Cu (111), bare, reaction RuO4 → RuO3* + O* at a full inhibitor layer of 2,2,6,6-tetramethyl-3,5-heptanedione (enol) (bound by Hthd → C11H19O2* + ½ H2; 1.3 per nm²), 1.48 nm² cell, gas at 10 Pa / transition-state theory on r²SCAN+rVV10 (remark: not checked against measurements; from a constrained structure, not a true saddle; the inhibitors move aside, over an unknown barrier; the product can fall back, so it assumes a further step that takes 1 s; with estimated vibrations) / log10 of the net rate per site in s⁻¹ at 150 °C, ignoring competing reactions -5.2 / log10 of the net rate per site in s⁻¹ at 250 °C, ignoring competing reactions -4.0 / log10 of the net rate per site in s⁻¹ at 350 °C, ignoring competing reactions -3.3